LuTlS2 (space group R-3m) was studied in PET-OMAD-S (machine-learned potential), where its modulus of rigidity (Hill average) equals 18.29 GPa, its Hill-averaged Young's modulus equals 48.91 GPa, its elastic tensor component C$_{11}$ equals 67.18 GPa, its elastic tensor component C$_{12}$ equals 36.47 GPa, its elastic tensor component C$_{13}$ equals 40.06 GPa and its elastic tensor component C$_{33}$ equals 87.53 GPa.

Within MACE-MPA-0 (machine-learned potential), ScWO4 (space group Cmmm) (remark: doubtful: it relaxed to a cell whose proportions differ from the given one's by over 8%) is found to have a modulus of rigidity (Hill average) of 82.99 GPa, a Hill-averaged Young's modulus of 216.6 GPa, a ν$_{VRH}$ of 0.305, an aggregate compressional wave velocity V$_P$ of 6.700 km s⁻¹, a speed of sound (shear waves, polycrystal) of 3.550 km s⁻¹ and a Debye temperature Θ$_D$ from the average sound velocity of 511.6 K.

trigonal SnInSrH (space group #156) was studied in MACE-MPA-0 (machine-learned potential), where its modulus of rigidity (Hill average) equals 21.68 GPa, its Hill-averaged Young's modulus equals 54.52 GPa, its elastic tensor component C$_{11}$ equals 79.04 GPa, its elastic tensor component C$_{12}$ equals 34.28 GPa, its elastic tensor component C$_{13}$ equals 21.64 GPa and its elastic tensor component C$_{33}$ equals 43.79 GPa.

Na2AgCuTe2 (space group P-6m2) was studied in PET-MAD-S 1.6+D3(BJ) (machine-learned potential), where its modulus of rigidity (Hill average) equals 17.26 GPa, its Hill-averaged Young's modulus equals 44.50 GPa, its elastic tensor component C$_{11}$ equals 95.87 GPa, its elastic tensor component C$_{12}$ equals 50.78 GPa, its elastic tensor component C$_{13}$ equals 11.94 GPa and its elastic tensor component C$_{33}$ equals 34.93 GPa.

Within DFT (PBEsol), monoclinic Cs$_8$AsPI$_2$ (space group #12) (remark: doubtful: it relaxed to a cell whose proportions differ from the given one's by over 8%) is found to have a modulus of rigidity (Hill average) of 3.45 GPa, a Hill-averaged Young's modulus of 9.07 GPa, a highest zone-center phonon frequency of the computed cell of 176.5 cm-1, a ΔH$_{mix}$ relative to Cs$_4$AsI (R$\bar{3}$m) and Cs$_4$PI (R$\bar{3}$m) of 0.181 meV/atom, a ν$_{VRH}$ of 0.315 and an aggregate compressional wave velocity V$_P$ of 1.882 km s⁻¹.

Within DFT (PBEsol), CdHg2ZnS4 (space group R3m) is found to have a modulus of rigidity (Hill average) of 18.64 GPa, a Hill-averaged Young's modulus of 50.94 GPa, an elastic tensor component C$_{11}$ of 90.27 GPa, an elastic tensor component C$_{12}$ of 48.23 GPa and an elastic tensor component C$_{13}$ of 46.70 GPa.

Within MACE-MPA-0 (machine-learned potential), tetragonal Al$_2$LiKSi$_2$ (space group #99) is found to have a modulus of rigidity (Hill average) of 10.92 GPa, a Hill-averaged Young's modulus of 28.23 GPa, an elastic tensor component C$_{11}$ of 53.68 GPa, an elastic tensor component C$_{12}$ of 14.33 GPa, an elastic tensor component C$_{13}$ of 10.83 GPa and an elastic tensor component C$_{33}$ of 31.99 GPa.

Within hybrid DFT (HSE06), monoclinic Ca$_2$N$_2$S (space group #15) is found to have a modulus of rigidity (Hill average) of 31.18 GPa, a Hill-averaged Young's modulus of 78.65 GPa, a ν$_{VRH}$ of 0.261, an aggregate compressional wave velocity V$_P$ of 6.125 km s⁻¹, a speed of sound (shear waves, polycrystal) of 3.482 km s⁻¹ and a Debye temperature Θ$_D$ from the average sound velocity of 438.8 K.

ScFe2In (space group Fm-3m) was studied in DFT (r2SCAN) (remark: doubtful), where its modulus of rigidity (Hill average) equals 19.48 GPa, its Hill-averaged Young's modulus equals 54.81 GPa, its elastic tensor component C$_{11}$ equals 104.7 GPa, its elastic tensor component C$_{12}$ equals 94.77 GPa, its elastic tensor component C$_{44}$ equals 44.03 GPa and its ν$_{VRH}$ equals 0.407.

trigonal Nb$_3$VCN$_3$ (space group #156) was studied in SevenNet-l3i5 (machine-learned potential), where its modulus of rigidity (Hill average) equals 143.1 GPa, its Hill-averaged Young's modulus equals 374.6 GPa, its elastic tensor component C$_{11}$ equals 528.3 GPa, its elastic tensor component C$_{12}$ equals 252.0 GPa, its elastic tensor component C$_{13}$ equals 157.0 GPa and its elastic tensor component C$_{33}$ equals 770.1 GPa.

Within MACE-MPA-0 (machine-learned potential), orthorhombic Nb$_4$C$_3$N (space group #42) is found to have a modulus of rigidity (Hill average) of 84.71 GPa, a Hill-averaged Young's modulus of 233.3 GPa, a highest zone-center phonon frequency of the computed cell of 500.2 cm-1, a ΔH$_{mix}$ relative to NbN (P$\bar{6}$m2) and NbC (P$\bar{6}$m2) of 31.81 meV/atom, a ν$_{VRH}$ of 0.377 and an aggregate compressional wave velocity V$_P$ of 7.527 km s⁻¹.

rhombohedral Al$_4$P$_3$As (space group #160) was studied in PET-OMAD-S+D3(BJ) (machine-learned potential), where its modulus of rigidity (Hill average) equals 40.28 GPa, its Hill-averaged Young's modulus equals 104.1 GPa, its elastic tensor component C$_{11}$ equals 146.3 GPa, its elastic tensor component C$_{12}$ equals 57.33 GPa, its elastic tensor component C$_{13}$ equals 46.97 GPa and its elastic tensor component C$_{33}$ equals 155.3 GPa.

orthorhombic Ca$_3$SrTe$_3$S (space group #38) was studied in PET-MAD-S 1.6 (machine-learned potential), where its modulus of rigidity (Hill average) equals 27.04 GPa, its Hill-averaged Young's modulus equals 66.74 GPa, its highest zone-center phonon frequency of the computed cell equals 239.0 cm-1, its ΔH$_{mix}$ relative to SrCa$_3$S$_4$ (Cmmm) and SrCa$_3$Te$_4$ (Cmmm) equals 39.44 meV/atom, its ν$_{VRH}$ equals 0.234 and its aggregate compressional wave velocity V$_P$ equals 4.337 km s⁻¹.

Within PET-OMat-S (machine-learned potential), orthorhombic W$_2$Nb$_2$C$_3$ (space group #44) is found to have a modulus of rigidity (Hill average) of 164.4 GPa, a Hill-averaged Young's modulus of 412.9 GPa, a ν$_{VRH}$ of 0.256, an aggregate compressional wave velocity V$_P$ of 6.585 km s⁻¹, a speed of sound (shear waves, polycrystal) of 3.772 km s⁻¹ and a Debye temperature Θ$_D$ from the average sound velocity of 543.4 K.

Within PET-MAD-S 1.6 (machine-learned potential), monoclinic Zn$_3$BeSe$_2$STe (space group #8) is found to have a modulus of rigidity (Hill average) of 33.53 GPa, a Hill-averaged Young's modulus of 85.31 GPa, a ν$_{VRH}$ of 0.272, an aggregate compressional wave velocity V$_P$ of 4.640 km s⁻¹, a speed of sound (shear waves, polycrystal) of 2.596 km s⁻¹ and a Debye temperature Θ$_D$ from the average sound velocity of 307.9 K.

Within SevenNet-l3i5 (machine-learned potential), tetragonal Al$_2$ZnHf (space group #139) is found to have a modulus of rigidity (Hill average) of 33.45 GPa, a Hill-averaged Young's modulus of 90.21 GPa, an elastic tensor component C$_{11}$ of 131.4 GPa, an elastic tensor component C$_{12}$ of 116.9 GPa, an elastic tensor component C$_{13}$ of 54.43 GPa and an elastic tensor component C$_{33}$ of 178.1 GPa.

NaLiSO4 (space group I-4) was studied in DFT (LDA), where its modulus of rigidity (Hill average) equals 8.88 GPa, its Hill-averaged Young's modulus equals 25.09 GPa, its elastic tensor component C$_{11}$ equals 67.68 GPa, its elastic tensor component C$_{12}$ equals 42.79 GPa and its elastic tensor component C$_{13}$ equals 42.23 GPa.

Within DFT (PBEsol), Ag2GaAlO4 (space group P-3m1) is found to have a modulus of rigidity (Hill average) of 55.73 GPa, a Hill-averaged Young's modulus of 150.1 GPa, an elastic tensor component C$_{11}$ of 269.9 GPa, an elastic tensor component C$_{12}$ of 88.19 GPa and an elastic tensor component C$_{13}$ of 80.02 GPa.

PdAgO2 (space group C2/m) was studied in DFT (PBEsol), where its modulus of rigidity (Hill average) equals 28.95 GPa, its Hill-averaged Young's modulus equals 78.37 GPa, its ν$_{VRH}$ equals 0.353, its aggregate compressional wave velocity V$_P$ equals 4.091 km s⁻¹ and its speed of sound (shear waves, polycrystal) equals 1.948 km s⁻¹.

Within PET-OMat-S (machine-learned potential), monoclinic SnCaK$_2$S$_4$ (space group #10) is found to have a modulus of rigidity (Hill average) of 23.70 GPa, a Hill-averaged Young's modulus of 58.71 GPa, a ν$_{VRH}$ of 0.239, an aggregate compressional wave velocity V$_P$ of 4.853 km s⁻¹, a speed of sound (shear waves, polycrystal) of 2.843 km s⁻¹ and a Debye temperature Θ$_D$ from the average sound velocity of 317.4 K.

La2CaAl (space group P4mm) was studied in MACE-MPA-0 (machine-learned potential), where its modulus of rigidity (Hill average) equals 19.36 GPa, its Hill-averaged Young's modulus equals 47.42 GPa, its elastic tensor component C$_{11}$ equals 51.96 GPa, its elastic tensor component C$_{12}$ equals 9.68 GPa, its elastic tensor component C$_{13}$ equals 23.88 GPa and its elastic tensor component C$_{33}$ equals 39.44 GPa.

orthorhombic Al$_7$Ag (space group #47) was studied in PET-OMAD-S (machine-learned potential), where its modulus of rigidity (Hill average) equals 32.52 GPa, its Hill-averaged Young's modulus equals 86.50 GPa, its ν$_{VRH}$ equals 0.330, its aggregate compressional wave velocity V$_P$ equals 5.807 km s⁻¹, its speed of sound (shear waves, polycrystal) equals 2.927 km s⁻¹ and its Debye temperature Θ$_D$ from the average sound velocity equals 386.0 K.

cubic SnCdNaK (space group #216) was studied in PET-MAD-S 1.6 (machine-learned potential), where its modulus of rigidity (Hill average) equals 13.55 GPa, its Hill-averaged Young's modulus equals 34.49 GPa, its elastic tensor component C$_{11}$ equals 45.69 GPa, its elastic tensor component C$_{12}$ equals 15.09 GPa, its elastic tensor component C$_{44}$ equals 12.50 GPa and its ν$_{VRH}$ equals 0.273.

monoclinic ScAcNa$_2$Se$_4$ (space group #10) was studied in SevenNet-0 (machine-learned potential), where its modulus of rigidity (Hill average) equals 18.80 GPa, its Hill-averaged Young's modulus equals 48.10 GPa, its ν$_{VRH}$ equals 0.279, its aggregate compressional wave velocity V$_P$ equals 3.583 km s⁻¹, its speed of sound (shear waves, polycrystal) equals 1.983 km s⁻¹ and its Debye temperature Θ$_D$ from the average sound velocity equals 217.9 K.

Be8SeO7 (space group P3m1) was studied in PET-OMAD-S (machine-learned potential), where its modulus of rigidity (Hill average) equals 115.8 GPa, its Hill-averaged Young's modulus equals 285.6 GPa, its highest zone-center phonon frequency of the computed cell equals 907.0 cm-1, its ΔH$_{mix}$ relative to BeO (P63mc) and BeSe (P63mc) equals 233.7 meV/atom, its ν$_{VRH}$ equals 0.233 and its aggregate compressional wave velocity V$_P$ equals 9.873 km s⁻¹.

monoclinic SnSi$_6$C (space group #8) was studied in PET-OMAD-S (machine-learned potential), where its modulus of rigidity (Hill average) equals 49.15 GPa, its Hill-averaged Young's modulus equals 125.7 GPa, its ν$_{VRH}$ equals 0.279, its aggregate compressional wave velocity V$_P$ equals 6.871 km s⁻¹, its speed of sound (shear waves, polycrystal) equals 3.806 km s⁻¹ and its Debye temperature Θ$_D$ from the average sound velocity equals 478.9 K.

Within SevenNet-l3i5 (machine-learned potential), tetragonal Mg$_2$SiGeSb$_4$ (space group #82) is found to have a modulus of rigidity (Hill average) of 12.51 GPa, a Hill-averaged Young's modulus of 34.01 GPa, a highest zone-center phonon frequency of the computed cell of 297.3 cm-1, a ΔH$_{mix}$ relative to MgGeSb$_2$ (I$\bar{4}$2d) and MgSiSb$_2$ (I$\bar{4}$2d) of -1.866 meV/atom, a ν$_{VRH}$ of 0.360 and an aggregate compressional wave velocity V$_P$ of 3.727 km s⁻¹.

orthorhombic BaTe$_3$ (space group #63) was studied in DFT (LDA), where its modulus of rigidity (Hill average) equals 5.01 GPa, its Hill-averaged Young's modulus equals 13.81 GPa, its ν$_{VRH}$ equals 0.378, its aggregate compressional wave velocity V$_P$ equals 2.082 km s⁻¹, its speed of sound (shear waves, polycrystal) equals 0.923 km s⁻¹ and its Debye temperature Θ$_D$ from the average sound velocity equals 93.33 K.

Within PET-OMat-S+D3(BJ) (machine-learned potential), trigonal Zn$_2$CdSeTe$_2$ (space group #156) is found to have a modulus of rigidity (Hill average) of 17.83 GPa, a Hill-averaged Young's modulus of 47.47 GPa, an elastic tensor component C$_{11}$ of 72.67 GPa, an elastic tensor component C$_{12}$ of 33.24 GPa, an elastic tensor component C$_{13}$ of 30.24 GPa and an elastic tensor component C$_{33}$ of 89.58 GPa.

monoclinic Cd$_2$ZnHgSSe$_3$ (space group #8) was studied in Stillinger-Weber (force field), where its modulus of rigidity (Hill average) equals 29.27 GPa, its Hill-averaged Young's modulus equals 75.48 GPa, its highest zone-center phonon frequency of the computed cell equals 407.5 cm-1, its ΔH$_{mix}$ relative to HgZn$_3$SSe$_3$ (Cm) and HgCd$_3$SSe$_3$ (Cm) equals 4.971 meV/atom, its ν$_{VRH}$ equals 0.289 and its aggregate compressional wave velocity V$_P$ equals 4.014 km s⁻¹.

Ti2CuAl3 (space group R-3m) was studied in MACE-MPA-0 (machine-learned potential), where its modulus of rigidity (Hill average) equals 75.77 GPa, its Hill-averaged Young's modulus equals 188.7 GPa, its elastic tensor component C$_{11}$ equals 221.2 GPa, its elastic tensor component C$_{12}$ equals 60.39 GPa, its elastic tensor component C$_{13}$ equals 79.32 GPa and its elastic tensor component C$_{33}$ equals 233.3 GPa.

tetragonal MoGe (space group #129) was studied in PET-OMAD-S (machine-learned potential), where its modulus of rigidity (Hill average) equals 112.2 GPa, its Hill-averaged Young's modulus equals 280.7 GPa, its elastic tensor component C$_{11}$ equals 275.9 GPa, its elastic tensor component C$_{12}$ equals 166.7 GPa, its elastic tensor component C$_{13}$ equals 127.1 GPa and its elastic tensor component C$_{33}$ equals 293.9 GPa.